- Al in Fm-3m, free-standing 1.15 nm thick (111) film, 5-atomic-layer slab, ordered O adsorption on the top side at a coverage of 7.3 × 10¹⁴ atoms/cm², conduction along [10-1] at 300 K: PBEsol on rescaled r²SCAN geometries (remark: not checked against measurements) ballistic Landauer conductance per unit width at μ − EF = -0.2 eV 12.7 G₀/nm, ballistic Landauer conductance per unit width at μ − EF = -0.1 eV 12.8 G₀/nm, ballistic Landauer conductance per unit width at μ − EF = +0.1 eV 13.5 G₀/nm, ballistic Landauer conductance per unit width at μ − EF = +0.2 eV 13.5 G₀/nm
- hexagonal BN, vacancy on the N sublattice, at the measured lattice, charge 0, spin 1/2, about Cs symmetry, nucleus: N with 3 B at 1.44 to 1.45 Å, 3.12 Å from the atom with the most spin: DD-PBE0 on HSE06 geometries a_iso(¹⁴N) 3.29 MHz, nitrogen-14 anisotropic hyperfine parameter (A∥ − a)/2 0.78 MHz, quadrupolar coupling constant CQ for nitrogen-14 -0.11 MHz, local spin population from Voronoi analysis 0.017 electrons